Computed values

r2SCAN+rVV10 run on hydroxyl-terminated α-Al2O3(0001), 15.3 bridging OH per nm², reaction O-HfCl3* + H2O → O-HfCl2(OH)* + HCl (co-reactant's ligand exchange; following O-H* + HfCl4 → O-HfCl3* + HCl; the grafted Hf is bonded to one O and two OH of the surface), 1.37 nm² surface cell finished: zero-point correction to the activation barrier (from the adsorbed state) = -0.14 eV, zero-point correction to the transition-state energy (relative to the separated reactants) = -0.05 eV, zero-point correction to the adsorption energy before reaction = 0.09 eV, zero-point correction to the reaction energy (from the separated reactants to the separated products) = -0.08 eV
r²SCAN run on monoclinic ZrO2, C_O-H_i complex, charge +1, at a 3-fold site of O, C1 symmetry, local vibrational mode: the highest of 3, mainly a stretch of C-H finished: harmonic wavenumber = 3101 cm-1, harmonic wavenumber (D in place of the defect's H) = 2271 cm-1, harmonic wavenumber (¹³C in place of ¹²C at the defect's C) = 3093 cm-1